First-principles data

GaN, F_N-P_N pair, charge +1, spin 1/2, about C1 symmetry, nucleus: Ga with 3 N at 1.91 to 1.94 Å, 2.96 Å from the atom with the most spin by DD-PBE0 on HSE06 geometries (remark: this charge is never the stable one; the isotropic part lacks core polarization) -> ⁶⁹Ga isotropic hyperfine coupling 362 MHz, Ga-69 dipolar hyperfine constant A_dip (A∥ = A_iso + 2A_dip) 40.0 MHz
monoclinic Ga2O3, Fe_Ga-Zn_Ga pair, charge -1, spin 5/2, on the Ga site with 4 O at a mean 1.84 Å and the Ga site with 6 O at a mean 2.00 Å, about C1 symmetry, nucleus: Ga with 6 O at 1.89 to 2.09 Å, 3.02 Å from the atom with the most spin by r2SCAN on HSE06 geometries (remark: the isotropic part lacks core polarization; in a test radical the isotropic part was over 25% off the all-electron value) -> ⁶⁹Ga isotropic hyperfine coupling 9.83 MHz, Ga-69 dipolar hyperfine constant A_dip (A∥ = A_iso + 2A_dip) 0.89 MHz